Simulation summary

At the r2SCAN+rVV10 level, CaBi₄ [C2/c, No. 15] shows an abs. cross section per particle volume (small sphere in water, 400–700 nm) of 12 μm²/μm³ and an abs. cross section per particle volume (small sphere in water, 700–1350 nm) of 3.4 μm²/μm³. At the r2SCAN level, AgZn₃Ga₁₂ [C2/m, No. 12] shows a DOS at E_F of 0.33 per eV per atom. According to r2SCAN, BaCaSn₃ [Cmcm, No. 63] has a mean atoms-in-molecules (AIM) charge on Ba of 1.27 e, a mean atoms-in-molecules (AIM) charge on Ca of 1.38 e and a mean atoms-in-molecules (AIM) charge on Sn of -0.88 e. According to r2SCAN, LaCdSnH [P4/nmm] has a 5d-projected electron count per La site in the occupied bands of 2.1, a DOS-weighted average of E − E_F over occupied La 5d states of -3.35 eV, a 4f-projected electron count per La site in the occupied bands of 0.2, a DOS-weighted average of E − E_F over occupied La 4f states of -1.95 eV, a 4d-projected electron count per Cd site in the occupied bands of 9.9 and a DOS-weighted average of E − E_F over occupied Cd 4d states of -9.85 eV. According to r2SCAN+U shifted to the HSE06 gap, KTl2Ni2F7 [I4/mmm] has a long-wavelength limit of the optical refractive index n_∞ of 1.76, an electronic contribution to the dielectric constant of 3.09, an index of refraction at 589 nm of 1.79, a birefringence in the long-wavelength limit of 0.016, a 589 nm birefringence of 0.019 and an Abbe's number of 31. According to r2SCAN+rVV10, Ag₂PtBr₅ [Cmcm, No. 63] has a L* (CIELAB colour) of 56, a CIELAB a* of 7, a CIELAB yellow-blue coordinate b* of 13 and a C* (CIELAB color) of 15. According to r2SCAN shifted to the HSE06 gap, Ba₂AuScO₆ [R3̄m, No. 166] has a long-wavelength limit of the optical refractive index n_∞ of 2.24, an electronic contribution to the dielectric constant of 5.02, an index of refraction at 589 nm of 2.34, a birefringence in the long-wavelength limit of 0.071, a 589 nm birefringence of 0.089 and an Abbe's number of 16. According to r2SCAN with spin–orbit coupling, TiGeSe₃ [Pnma, No. 62] has an energy separation of the spin-split valence bands of 0.00 meV, a VB spin-splitting coefficient α of 0.00 eV Å, a CB spin splitting of 0.00 meV and a k-linear conduction-band spin-splitting coefficient of 0.00 eV Å. According to r2SCAN, NaCu(SO4)2 [C2/m] has an electron effective mass along a direction 3° from [100] of 3.7 m_0, an electron effective mass along [010] of 4.4 m_0 and an electron effective mass m_e* at 3° from the (001) normal of 28 m_0. At the r2SCAN level, Hf₂Ni₃Al₅ [Cmc2₁, No. 36] shows a DOS at E_F of 0.37 per eV per atom. At the HSE06 level, Fe₂(SeO₄)₃ (iron(III) selenate) [R3̄, No. 148] shows a computed VBM–CBM gap of 4.0 eV. At the r2SCAN+rVV10 level, C₁₇H₁₉ClN₂O₃ [C2, No. 5] shows an elastic stiffness C11 of 21.8 GPa, an elastic stiffness C12 of 11.1 GPa, an elastic stiffness C13 of 15.3 GPa, an elastic stiffness C22 of 27.2 GPa, an elastic stiffness C23 of 19.5 GPa and an elastic stiffness C33 of 26.8 GPa. At the r2SCAN level, MgAg5Sb [P4/mmm] shows a L* (CIELAB colour) of 89, a CIELAB a* of 0.00, a CIELAB yellow-blue coordinate b* of 5 and a C* (CIELAB color) of 5. At the r2SCAN level, Cd₃In [Pm3̄m, No. 221] shows an interband ε_2 at 3 eV of 3.5 and an interband ε_2 at 5 eV of 0.70. According to r2SCAN shifted to the HSE06 gap, ordered NaBr₀.₅Cl₀.₅ [R3̄m, No. 166] has a photon energy hν at the 1 per micron onset of direct absorption of 5.57 eV, a computed onset–gap separation (E_onset − E_gap) of 0.05 eV, a photon energy hν at the 10 per micron onset of direct absorption of 6.70 eV, an α_dir(589 nm) of 0.00 per μm and a limiting efficiency of a 0.5-micrometre-thick solar cell based on the direct absorption spectrum of 0.0 %. According to r2SCAN+rVV10, C11H16N2O5S [P-1] has an energy separation between the two highest valence bands of 0.02 eV. According to r2SCAN+U, K₂FeP₂O₇ [P4̄2₁m, No. 113] has a bulk modulus B_0 of 51 GPa. At the r2SCAN level, Ba₂LaCu₂TaO₈ [P4/mmm, No. 123] shows a La quadrupolar coupling magnitude of 42.2 MHz, a max. NQR freq. (La) of 9.05 MHz, a Cu-site V_zz of -9.75 ×10²¹ V/m², an asymmetry parameter η of the Cu EFG tensor of 0.00, a Cu quadrupolar coupling magnitude of 51.9 MHz and a max. NQR freq. (Cu) of 25.9 MHz. According to r2SCAN, Ba6SnNb4O18 [R-3m] has a m_e* of 2.80 m_0. At the r2SCAN level, TiCo2Zn [P4/mmm] shows a λ at the reflectance dip of 500 nm and a dip reflectance of 51 %. According to r2SCAN, Cu2GaAl [Pmmn] has a Ga quadrupolar coupling magnitude of 8.84 MHz, a max. NQR freq. (Ga) of 4.92 MHz, an Al-site V_zz of 0.90 ×10²¹ V/m², an asymmetry parameter η of the Al EFG tensor of 0.27, an Al quadrupolar coupling magnitude of 3.20 MHz and a max. NQR freq. (Al) of 0.947 MHz. According to r2SCAN, Rh₅Pt₇ [C2/m, No. 12] has a rhodium 4d density of states at the Fermi energy per eV per rhodium atom of 1.86 and a platinum 5d density of states at the Fermi energy per eV per platinum atom of 1.21. At the r2SCAN level, Ca₂Pt₆ZnB [R3̄m, No. 166] shows a calcium 3d density of states at the Fermi energy per eV per calcium atom of 0.12, a platinum 5d density of states at the Fermi energy per eV per platinum atom of 0.27, a zinc 3d density of states at the Fermi energy per eV per zinc atom of 0.007 and a boron 2p density of states at the Fermi energy per eV per boron atom of 0.30. According to r2SCAN, LaScCo₄B₄ [P4/mmm, No. 123] has a spectral reflectance R(λ) at 450 nm of 45 %, a spectral reflectance R(λ) at 550 nm of 52 %, a spectral reflectance R(λ) at 633 nm of 55 % and a spectral reflectance R(λ) at 650 nm of 56 %. At the r2SCAN level, MgAg₂Zn₂Ga₂ [C2/m, No. 12] shows a plasma frequency ω_p of 7.33 eV, an RMS Fermi velocity of 11.5 ×10⁵ m/s, a ρλ of 11.1 ×10⁻¹⁶ Ω m², a plasma frequency along the direction where it is lowest of 5.07 eV, a maximum plasma frequency of 8.36 eV and an electrical resistivity times electron mean free path (ρ·λ) for transport along the best axis of 8.75 ×10⁻¹⁶ Ω m². According to HSE06, K2ReI2Cl4 [I4/mmm] has a computed smallest valence-to-conduction band separation at the same k-point of 2.95 eV. At the r2SCAN level, ZrTi₂Pd₄Sb₄ [Pm, No. 6] shows a mean atoms-in-molecules (AIM) basin volume for Zr of 15.1 Å3, a mean atoms-in-molecules (AIM) basin volume for Ti of 11.9 Å3, a mean atoms-in-molecules (AIM) basin volume for Pd of 19.7 Å3 and a mean atoms-in-molecules (AIM) basin volume for Sb of 25.5 Å3. According to r2SCAN, Y₂FeIrGa₄ [Amm2, No. 38] has a formation enthalpy of -0.6 eV per atom. According to r2SCAN+rVV10, Rb₃U₂PuS₆ [C2/m, No. 12] has a magnitude of the U spin magnetic moment with spin-orbit coupling of 2.35 μ_B, a magnitude of the Pu spin magnetic moment with spin-orbit coupling of 4.70 μ_B and a total spin moment (SOC included) of 10.61 μB per formula unit. At the r2SCAN+rVV10 level, CsPrS₂ [P6₃/mmc, No. 194] shows a Cs-site V_zz of -14.9 ×10²¹ V/m², an asymmetry parameter η of the Cs EFG tensor of 0.00, a Cs quadrupolar coupling magnitude of 1.23 MHz, a max. NQR freq. (Cs) of 0.264 MHz, a S-site V_zz of 0.039 ×10²¹ V/m² and an asymmetry parameter η of the S EFG tensor of 0.00. According to r2SCAN, Sc₄CuC₂S [P6̄m2, No. 187] has a shear elastic modulus of 54.6 GPa, a modulus of elasticity of 141 GPa, a Poisson's coefficient ν of 0.29, a density of 3.99 g cm⁻³, a bulk modulus of 113 GPa and an elastic anisotropy (universal index) of 0.52. According to r2SCAN, Nb6FeIr [Pm-3] has a bulk modulus B_0 of 204 GPa.